{"compound": "CsNaTa2O6", "space_group": "Fm-3m", "method": "PBEsol", "calculated band-gap energy [eV]": 2.02}
{"compound": "AgAuI2", "space_group": "P63/mmc", "method": "PET-OMAD-S (machine-learned potential)", "formation energy from the elements [eV per atom]": -0.09}